{"formula": "ordered Sr0.5Ca1.5Li", "sg": "P4mm, No. 99", "case": "constrained to the SrCa3Zn2 lattice", "xc": "r2SCAN", "ρ0 × λ (∥ c) [10⁻¹⁶ Ω m²]": 17.33}
{"formula": "HgPbSe4Sn2", "sg": "Pmmm, No. 47", "xc": "r2SCAN", "theoretical band-gap energy [eV]": 0.00}
{"formula": "InSbS", "sg": "P21/m", "xc": "r2SCAN", "theoretical lowest direct bandgap [eV]": 1.539}
{"formula": "CoFeMgSc3", "sg": "I4/mmm, No. 139", "xc": "optB88-vdW", "remark": "doubtful: it includes the strain energy of another functional's geometry", "energy of mixing ΔE_mix (reference states: MgSc3Co2 and MgSc3Fe2, both in space group P4/mmm) [meV atom⁻¹]": -13.54}
{"formula": "CNNbTi", "sg": "P-3m1, No. 164", "case": "constrained to the TiMoCN lattice", "xc": "r2SCAN", "density of states N(E) averaged over approximately EF ± 0.2 eV [states/eV per atom]": 0.369}
{"formula": "ordered Si0.75Ge0.25O2", "sg": "P1, No. 1", "xc": "HSE06", "theoretical band-gap energy [eV]": 6.88}
{"formula": "CuNi4Ta", "sg": "F-43m, No. 216", "xc": "MACE-MPA-0 (machine-learned potential)", "V/N [A^3/atom]": 12.2}
{"formula": "S3Se3Ti2V", "sg": "P3m1, No. 156", "xc": "TASK", "density of states N(E) averaged over approximately EF ± 0.2 eV [states/eV per atom]": 0.270, "degree of spin polarisation around EF [%]": 55.14, "maximum local spin moment [μB]": 1.639}
{"formula": "NNi3Sn", "sg": "Pm-3m, No. 221", "case": "+1.5% equibiaxial strain in (111)", "xc": "HISS", "theoretical band-gap energy [eV]": 0.00}
{"formula": "rutile germanium(IV) oxide", "sg": "P42/mnm, No. 136", "case": "sheared by +3% between the [001] and [110] axes", "xc": "PBEsol", "energy difference ΔE with respect to the unstrained lattice [meV atom⁻¹]": 3.756, "shearing stress [GPa]": 4.256}
{"formula": "Ca2O5Zn3", "sg": "R-3m, No. 166", "xc": "PBEsol", "ΔEf [eV atom⁻¹]": -2.01}
{"formula": "ordered PbS0.75Se0.25", "sg": "P4/mmm, No. 123", "xc": "PBEsol", "V/N [A^3/atom]": 26.4}
{"formula": "MgAg2TiSe4", "sg": "I-4", "xc": "PBEsol", "theoretical band-gap energy [eV]": 1.01}
{"formula": "CaCd2Te5Zn2", "sg": "R3m, No. 160", "case": "-1.5% strain applied along the [0001] axis", "xc": "r2SCAN", "V/N [A^3/atom]": 33.8}
{"formula": "Br3ClV", "sg": "Pmn21, No. 31", "case": "external pressure of 2 GPa", "xc": "r2SCAN+D3(BJ)", "maximum local spin moment [μB]": 0.974}
{"formula": "ordered CaMg0.5Zn0.5Ga2Al", "sg": "C222, No. 21", "xc": "LDA", "density of states N(E) averaged over approximately EF ± 0.4 eV [states/eV per atom]": 0.246, "energy of mixing ΔE_mix (reference states: CaMgGa2Al and CaZnGa2Al, both in space group I-4m2) [meV atom⁻¹]": 5.903}